Crystal  Symmetry  Case  Theory  Mean in-plane tensile surface stress [N/m]
RbCuCl3  C2/c  (100) surface, ending in RbCl over Cl  DFT-r2SCAN  0.2
Ti2Zr2N3  C2/m  (0 0 1)-oriented surface, terminated by Ti over N  DFT-r2SCAN  1.9